DFT results

## adsorbate-free Cu(111), surface Cu atom (bonded to 2 H and 9 Cu; 0.1 Å above the adsorbate-free surface's top heavy atom) beside the adsorbed product of the step H2 → H* + H* (H2 dissociates at a bond to H), surface concentration Γ = 1.14 nm⁻²
r2SCAN ΔSCF on r2SCAN+rVV10 geometries results
remark: the product may have lower forms
binding energy of the Cu 2p3/2 photoemission line (zero at the Fermi level, calibrated using one measured line): 932.86 eV
Cu 2p3/2 relative binding energy (substrate line set to zero): 0.06 eV
initial-state part of BE(Cu 2p3/2) − BE(substrate Cu 2p3/2): 0.08 eV
relaxation contribution to the Cu 2p3/2 chemical shift with respect to the substrate peak: -0.02 eV